First-principles data

With HSE06 hybrid DFT, we obtain for C_{Hf} in HfSiO4 (hafnium silicate) [I41/amd] a shortest C–O bond length, q = -3 of 1.27 Å and a C displacement from the ideal lattice site, charge state -3 of 1.37 Å. Calculations on C_{O} in corundum-type gallium oxide with r2SCAN meta-GGA yield a shortest C–O bond length, q = +6 of 1.29 Å and a C displacement from the ideal lattice site, charge state +6 of 1.34 Å. Calculations on C_{La} in cubic lanthanum oxide [Ia-3] (on the 24d site with 6 O neighbours at a mean 2.45 Å) with DD-RSH-CAM yield a shortest C–O bond length, q = +1 of 1.27 Å, a C displacement from the ideal lattice site, charge state +1 of 1.66 Å, a shortest C–O bond length, q = -1 of 1.28 Å and a C displacement from the ideal lattice site, charge state -1 of 1.95 Å.